Calculated properties

A surface Ti atom (bonded to 5 N, and to C of the adsorbate; 0.1 Å above the adsorbate-free surface's top heavy atom; one of 2 alike) beside the adsorbed product of the step InMe2* → InMe* + Me* (earlier: InMe3 dissociates at its bond to Me) on clean TiN(100) surface (coverage 0.86 per nm²) was studied in r2SCAN+rVV10 (remark: the program warned about the relaxation's electronic state; the product may have lower forms), where its minimum bond distance r_min(Ti–N) equals 2.11 Å, its longest Ti–N bond equals 2.28 Å and its r(Ti_surf–C_ads) equals 2.16 Å.